Calculated properties

We ran PBEsol on HSE06 geometries on Si substituting for Ga paired with a Zn-site vacancy (Si$_\text{Ga}$–V$_\text{Zn}$) in IGZO (InGaZnO$_4$) in P2/m, monoclinic (Ga and Zn ordered in rows, charge 0, spin 1/2, about C1 symmetry, nucleus: In with 6 O at 2.10 to 2.28 Å, 4.59 Å from the atom with the most spin) (remark: this charge is never the stable one) and found that its quadrupole coupling eQVzz/h of ¹¹⁵In is 215 MHz and its net spin on the atom (in its Voronoi cell) is 0.000 electrons.

We ran hybrid DFT (HSE06) on N substituting for O paired with Si substituting for In (N$_\text{O}$–Si$_\text{In}$) in bixbyite indium oxide (charge +3, spin 1/2, on the In site with 6 O at a mean 2.19 Å, about C1 symmetry, nucleus: In with 6 O at 2.11 to 2.35 Å, 3.22 Å from the atom with the most spin) and found that its quadrupole coupling eQVzz/h of ¹¹⁵In is 234 MHz, its field-gradient asymmetry η is 0.28, its net spin on the atom (in its Voronoi cell) is 0.006 electrons, its net s spin on the atom (in its PAW sphere) is 0.002 electrons, its net p spin on the atom (in its PAW sphere) is 0.003 electrons and its net d spin on the atom (in its PAW sphere) is 0.002 electrons.